{"formula": "K2Ca2BiAs", "sg": "P4mm", "case": "+1.5% biaxial strain in the (001) plane, other dimensions held", "xc": "r2SCAN meta-GGA", "computed smallest direct gap [eV]": 1.490}
{"formula": "VFe", "sg": "Pm-3m", "xc": "PET-OMat-S (machine-learned potential)", "remark": "without LO-TO splitting", "highest zone-center phonon [cm⁻¹]": 203}